Computed values

gaseous FeCl2(CO)3, name: tricarbonyldichloroiron by G0W0@ωB97X-D3(BJ)//ωB97X-D3(BJ) (remark: not checked against measurements; a ground state's spin is unsure) → ionization energy of occupied level 19, counted from the highest, degenerate levels grouped 17.6 eV, ionization energy of occupied level 20, counted from the highest, degenerate levels grouped 18.1 eV, ionization energy of occupied level 21, counted from the highest, degenerate levels grouped 20.4 eV, ionization energy of occupied level 22, counted from the highest, degenerate levels grouped 20.9 eV, ionization energy of occupied level 23, counted from the highest, degenerate levels grouped 23.7 eV, ionization energy of occupied level 24, counted from the highest, degenerate levels grouped 36.8 eV
gaseous Ti(NEtMe)3, name: tris(ethylmethylamido)titanium by G0W0@ωB97X-D3(BJ)//ωB97X-D3(BJ) (remark: not checked against measurements) → ionization energy of occupied level 19, counted from the highest, degenerate levels grouped 19.0 eV, ionization energy of occupied level 20, counted from the highest, degenerate levels grouped 21.2 eV, ionization energy of occupied level 21, counted from the highest, degenerate levels grouped 23.7 eV, ionization energy of occupied level 22, counted from the highest, degenerate levels grouped 26.8 eV
gaseous Zr(OMe)4(NCMe), name: (acetonitrile)tetramethoxozirconium by G0W0@ωB97X-D3(BJ)//ωB97X-D3(BJ) (remark: not checked against measurements) → ionization energy of occupied level 19, counted from the highest, degenerate levels grouped 36.4 eV
gaseous Ir(hfac)(C2H4)2, name: bis(ethylene)(hexafluoroacetylacetonato)iridium by G0W0@ωB97X-D3(BJ)//ωB97X-D3(BJ) (remark: not checked against measurements) → ionization energy of occupied level 19, counted from the highest, degenerate levels grouped 15.8 eV, ionization energy of occupied level 20, counted from the highest, degenerate levels grouped 16.1 eV, ionization energy of occupied level 21, counted from the highest, degenerate levels grouped 16.1 eV, ionization energy of occupied level 22, counted from the highest, degenerate levels grouped 16.6 eV, ionization energy of occupied level 23, counted from the highest, degenerate levels grouped 16.9 eV, ionization energy of occupied level 24, counted from the highest, degenerate levels grouped 16.9 eV
gaseous Ru(vtms)(CO)3, name: tricarbonyl(vinyltrimethylsilane)ruthenium by G0W0@ωB97X-D3(BJ)//ωB97X-D3(BJ) (remark: not checked against measurements) → ionization energy of occupied level 19, counted from the highest, degenerate levels grouped 18.9 eV, ionization energy of occupied level 20, counted from the highest, degenerate levels grouped 22.3 eV, ionization energy of occupied level 21, counted from the highest, degenerate levels grouped 23.0 eV, ionization energy of occupied level 22, counted from the highest, degenerate levels grouped 23.7 eV, ionization energy of occupied level 23, counted from the highest, degenerate levels grouped 34.5 eV
gaseous BCl(NEt2), name: chloro(diethylamido)boron by G0W0@ωB97X-D3(BJ)//ωB97X-D3(BJ) (remark: not checked against measurements) → ionization energy of occupied level 19, counted from the highest, degenerate levels grouped 24.8 eV, ionization energy of occupied level 20, counted from the highest, degenerate levels grouped 25.2 eV, ionization energy of occupied level 21, counted from the highest, degenerate levels grouped 28.6 eV
gaseous MnEt(CO)5, name: pentacarbonyl(ethyl)manganese by G0W0@ωB97X-D3(BJ)//ωB97X-D3(BJ) (remark: not checked against measurements) → ionization energy of occupied level 19, counted from the highest, degenerate levels grouped 35.0 eV
gaseous FeCl2(CO), name: carbonyldichloroiron by G0W0@ωB97X-D3(BJ)//ωB97X-D3(BJ) (remark: not checked against measurements) → ionization energy of occupied level 19, counted from the highest, degenerate levels grouped 37.5 eV
gaseous WCl3(OH), name: trichloro(hydroxo)tungsten by G0W0@ωB97X-D3(BJ)//ωB97X-D3(BJ) (remark: not checked against measurements) → ionization energy of occupied level 19, counted from the highest, degenerate levels grouped 31.6 eV
gaseous SiCl2(NEt2), name: dichloro(diethylamido)silicon by G0W0@ωB97X-D3(BJ)//ωB97X-D3(BJ) (remark: not checked against measurements) → ionization energy of occupied level 19, counted from the highest, degenerate levels grouped 16.5 eV, ionization energy of occupied level 20, counted from the highest, degenerate levels grouped 17.6 eV, ionization energy of occupied level 21, counted from the highest, degenerate levels grouped 19.9 eV, ionization energy of occupied level 22, counted from the highest, degenerate levels grouped 21.2 eV, ionization energy of occupied level 23, counted from the highest, degenerate levels grouped 23.4 eV, ionization energy of occupied level 24, counted from the highest, degenerate levels grouped 24.7 eV
gaseous Hf(MeCp)2Me, name: methylbis(methylcyclopentadienyl)hafnium by G0W0@ωB97X-D3(BJ)//ωB97X-D3(BJ) (remark: not checked against measurements) → ionization energy of occupied level 19, counted from the highest, degenerate levels grouped 23.8 eV, ionization energy of occupied level 20, counted from the highest, degenerate levels grouped 26.8 eV, ionization energy of occupied level 21, counted from the highest, degenerate levels grouped 38.6 eV, ionization energy of occupied level 22, counted from the highest, degenerate levels grouped 39.0 eV
gaseous NiF(acac), name: (acetylacetonato)fluoronickel by G0W0@ωB97X-D3(BJ)//ωB97X-D3(BJ) (remark: not checked against measurements) → ionization energy of occupied level 19, counted from the highest, degenerate levels grouped 13.9 eV, ionization energy of occupied level 20, counted from the highest, degenerate levels grouped 13.9 eV, ionization energy of occupied level 21, counted from the highest, degenerate levels grouped 14.2 eV, ionization energy of occupied level 22, counted from the highest, degenerate levels grouped 14.4 eV, ionization energy of occupied level 23, counted from the highest, degenerate levels grouped 14.6 eV, ionization energy of occupied level 24, counted from the highest, degenerate levels grouped 14.7 eV
gaseous Ru(allyl)2(CO)2, name: bis(allyl)dicarbonylruthenium by G0W0@ωB97X-D3(BJ)//ωB97X-D3(BJ) (remark: not checked against measurements) → ionization energy of occupied level 19, counted from the highest, degenerate levels grouped 25.2 eV, ionization energy of occupied level 20, counted from the highest, degenerate levels grouped 34.3 eV
gaseous Si(CH2tBu)F3, name: trifluoro(neopentyl)silane by G0W0@ωB97X-D3(BJ)//ωB97X-D3(BJ) (remark: not checked against measurements) → ionization energy of occupied level 19, counted from the highest, degenerate levels grouped 22.7 eV, ionization energy of occupied level 20, counted from the highest, degenerate levels grouped 26.3 eV, ionization energy of occupied level 21, counted from the highest, degenerate levels grouped 37.5 eV, ionization energy of occupied level 22, counted from the highest, degenerate levels grouped 38.3 eV
gaseous Ru(allyl)Cl(CO)3, name: (allyl)tricarbonylchlororuthenium by G0W0@ωB97X-D3(BJ)//ωB97X-D3(BJ) (remark: not checked against measurements) → ionization energy of occupied level 19, counted from the highest, degenerate levels grouped 25.9 eV, ionization energy of occupied level 20, counted from the highest, degenerate levels grouped 35.4 eV
gaseous Mn(iPr-amd), name: (N,N'-diisopropylacetamidinato)manganese by G0W0@ωB97X-D3(BJ)//ωB97X-D3(BJ) (remark: not checked against measurements) → ionization energy of occupied level 19, counted from the highest, degenerate levels grouped 13.1 eV, ionization energy of occupied level 20, counted from the highest, degenerate levels grouped 13.6 eV, ionization energy of occupied level 21, counted from the highest, degenerate levels grouped 13.7 eV, ionization energy of occupied level 22, counted from the highest, degenerate levels grouped 14.1 eV, ionization energy of occupied level 23, counted from the highest, degenerate levels grouped 14.3 eV, ionization energy of occupied level 24, counted from the highest, degenerate levels grouped 14.7 eV
gaseous CoCl2(AsH3), name: (arsine)dichlorocobalt by G0W0@ωB97X-D3(BJ)//ωB97X-D3(BJ) (remark: not checked against measurements) → ionization energy of occupied level 19, counted from the highest, degenerate levels grouped 14.6 eV, ionization energy of occupied level 20, counted from the highest, degenerate levels grouped 14.6 eV, ionization energy of occupied level 21, counted from the highest, degenerate levels grouped 14.8 eV, ionization energy of occupied level 22, counted from the highest, degenerate levels grouped 14.8 eV, ionization energy of occupied level 23, counted from the highest, degenerate levels grouped 22.4 eV, ionization energy of occupied level 24, counted from the highest, degenerate levels grouped 23.9 eV
gaseous W(CO)4(PMe3), name: tetracarbonyl(trimethylphosphine)tungsten by G0W0@ωB97X-D3(BJ)//ωB97X-D3(BJ) (remark: not checked against measurements) → ionization energy of occupied level 19, counted from the highest, degenerate levels grouped 18.3 eV, ionization energy of occupied level 20, counted from the highest, degenerate levels grouped 18.7 eV, ionization energy of occupied level 21, counted from the highest, degenerate levels grouped 23.1 eV, ionization energy of occupied level 22, counted from the highest, degenerate levels grouped 24.9 eV, ionization energy of occupied level 23, counted from the highest, degenerate levels grouped 32.8 eV, ionization energy of occupied level 24, counted from the highest, degenerate levels grouped 33.8 eV